Computed values

With HSE06, we obtain for the (010) surface of Pb4SnSSe4 (C2/m) (4.3 Å film) (remark: doubtful: it includes the strain energy of another functional's geometry) a γ_surf of 0.16 J m⁻².
Calculations on Ti5Nb(010) (Amm2) (8.2 Å thick) with HSE06 (remark: doubtful: it includes the strain energy of another functional's geometry) yield a γ_surf of 2.00 J m⁻².
With mBEEF, we obtain for Mg2Si(100) (P4/nmm) (10.3 Å thick) (remark: doubtful: it includes the strain energy of another functional's geometry) a γ_surf of 0.81 J m⁻².
Calculations on CaPtH4(110) (Immm) (12.0 Å thick) with HISS (remark: doubtful: it includes the strain energy of another functional's geometry) yield a γ_surf of 0.33 J m⁻².